DFT results

compound  case  theory  remark  quadrupole coupling C_Q of ⁷¹Ga [MHz]  field-gradient asymmetry η
amorphous InGaZnO4  Ga atom (bonded to 4 O; 2.80 Å from the defect) at interstitial H (charge -1; as H on metal; nearest metals In at 2.1 Å, In at 2.1 Å, Zn at 2.7 Å, Ga at 2.7 Å and In at 2.7 Å)  r2SCAN meta-GGA  such values missed their lab check; a learned potential made the glass; usually not the lowest form at this charge  -13.7  0.68